Compound	System	Method	Remark	Common logarithm of the rate constant in s⁻¹ for the adsorbed reactant to cross the barrier at 100 °C	Common logarithm of the rate constant in s⁻¹ for the adsorbed reactant to cross the barrier at 200 °C	Common logarithm of the rate constant in s⁻¹ for the adsorbed reactant to cross the barrier at 300 °C	Common logarithm of the rate constant in s⁻¹ for the adsorbed reactant to cross the barrier at 400 °C
α-cristobalite SiO₂(101) surface with a single-silanol density of 4.9 nm⁻²	reaction O-H* + MnCp2 → O-Mn(C5H5)* + CpH (first ligand exchange), surface cell area 1.63 nm²	transition-state theory on RPBE//r2SCAN+rVV10	r2SCAN+rVV10 missed its lab check on barriers; a spin crossing wasn't calculated	-0.8	2.3	4.3	5.7